## the gas-phase dissociative ionization e⁻ + SbO(OH) → SbO⁺ + OH + 2 e⁻
B2GP-PLYP-D3(BJ)//ωB97X-D3(BJ) results
remark: not checked against measurements
thermodynamic threshold (T = 0 K): 11.59 eV

## gas-phase dissociative electron attachment e⁻ + TiMeF → TiF⁻ + CH3
B2GP-PLYP-D3(BJ)//ωB97X-D3(BJ) results
remark: not checked against measurements
thermodynamic threshold (T = 0 K): 1.80 eV

## the gas-phase dissociative ionization e⁻ + AlBr3 → AlBr2⁺ + Br + 2 e⁻
CCSD(T)//ωB97X-D3(BJ) results
remark: not checked against measurements
thermodynamic threshold (T = 0 K): 11.74 eV

## gas-phase dissociative electron attachment e⁻ + Zr(iPr)Cl3 → Zr(iPr)Cl2 + Cl⁻
B2GP-PLYP-D3(BJ)//ωB97X-D3(BJ) results
remark: not checked against measurements
thermodynamic threshold (T = 0 K): 1.62 eV

## gas-phase dissociative electron attachment e⁻ + W(CO)4(SMe2) → W(CO)3(SMe2)⁻ + CO
ωB97M-V//ωB97X-D3(BJ) results
remark: not checked against measurements
thermodynamic threshold (T = 0 K): 0.69 eV

## gas-phase dissociative ionization e⁻ + GaMe2(OEt) → GaMe2⁺ + OEt + 2 e⁻
ωB97M-V//ωB97X-D3(BJ) results
remark: not checked against measurements; a structure keeps a stray imaginary mode
thermodynamic threshold (T = 0 K): 9.89 eV

## the gas-phase dissociative ionization e⁻ + Ir(C5Me5)(CO)2 → Ir(C5Me5)(CO)⁺ + CO + 2 e⁻
r2SCAN-D4//ωB97X-D3(BJ) results
remark: not checked against measurements
thermodynamic threshold (T = 0 K): 9.23 eV

## reaction HfH2Cl2(g) + e⁻ → HfHCl2⁺(g) + H⁻(g) + e⁻
r2SCAN-D4//ωB97X-D3(BJ) results
remark: not checked against measurements
thermodynamic threshold (T = 0 K): 10.11 eV